DFT results

formula & system & theory & remark & E_vac − E_CBM [eV] \\
\hline
Ga5SbSe9 & 2D sheet & LAK & doubtful & 4.35 \\
InGaSe2 & 2D sheet & HSE03 & doubtful & 4.33 \\
SnBiSbTe4 & sheet & PW91 & - & 4.42 \\
MoCl3 & 2D sheet, both in-plane lattice constants changed by +2.4% & HSE06@PBE & doubtful & 4.81 \\
GaCl3 & 2D sheet & DFT-PBE & - & 4.17 \\
MoS2 & 2D sheet & DFT-PBE & - & 4.27 \\
Bi5SbTe9 & sheet, -0.5% biaxial strain in its plane & HSEsol & - & 4.31 \\
InSbSe2Te & 2D sheet & DFT-PBE & doubtful & 4.98 \\
CdO & 2D sheet & DFT-PBE & - & 3.74 \\
ScSbTe3 & 2D sheet & hybrid DFT (HSE06) & doubtful & 3.29 \\
ScGe2SbS5 & sheet & hybrid DFT (HSE06) & doubtful & 5.65 \\
Hf2ZrS3Se3 & 2D sheet, +1% uniaxial strain along the shortest lattice vector & DFT-PBEsol & - & 5.15 \\
WTe2 & 2D sheet & HSEsol & doubtful: the step to a band edge, which was taken from another method's bands, may not hold here & 3.37 \\
CdZnCl4 & 2D sheet, constrained to the MgZnCl4 lattice & DFT-PBE & - & 3.53 \\
VReS4 & 2D sheet & DFT-PBEsol & - & 4.40 \\
Sn3Se4S2 & 2D sheet, -2% in-plane uniaxial strain perpendicular to the shortest lattice vector & DFT-PBEsol & - & 5.22 \\
MoSe2 & 2D sheet & WC & - & 3.78 \\
CuNiO4 & 2D sheet, both in-plane lattice constants changed by +2% & PBE+U & - & 7.88 \\
MoTe2 & 2D sheet & HSE06@PBE & - & 3.27 \\
Sn2Ge2SeTe3 & 2D sheet, both in-plane lattice constants changed by +0.8% & DFT (LDA) & doubtful & 3.93 \\
SnPtSe2S2 & sheet & HSE06@PBE & - & 4.45 \\
InSb3S6 & 2D sheet & WC & doubtful & 4.84 \\
In2SbCl & 2D sheet & RPBE & doubtful & 3.72 \\
WSSe & 2D sheet & WC & doubtful & 3.17 \\
BiInSe2Te & 2D sheet, both in-plane lattice constants changed by +0.5% & PBE0@PBE & doubtful & 4.32 \\
Bi3SbS6 & 2D sheet & HSE06@PBE & doubtful & 5.05 \\
Hf2SnS3Se3 & 2D sheet, both in-plane lattice constants changed by -1.5% & DFT-PBEsol & doubtful & 5.68 \\
W2S3Se & 2D sheet, both in-plane lattice constants changed by +2% & DFT-PBE & doubtful & 4.34 \\
BiSbSeTe2 & 2D sheet & revPBE & doubtful & 4.35 \\
Ga2SeS & sheet & HSE06@PBE & doubtful & 3.44 \\
Ge2SbAlS5 & 2D sheet, both in-plane lattice constants changed by +0.8% & RPBE & doubtful & 4.03 \\
CuCl & 2D sheet & rSCAN & - & 3.87 \\